DFT results

Hf$_3$Zr$_3$Al$_6$C$_{10}$ (No. 156), at 10 GPa / vdW-DF2 / density of states N(E) averaged over approximately E$_F$ ± 0.4 eV 0.087 states/eV per atom
Hf$_2$Sn$_2$S$_7$Se (No. 8), -2% biaxial strain in the (001) plane / PBEsol / E$_{strain}$ 6.270 meV atom⁻¹ / mean biaxial stress (tension positive) -2.167 GPa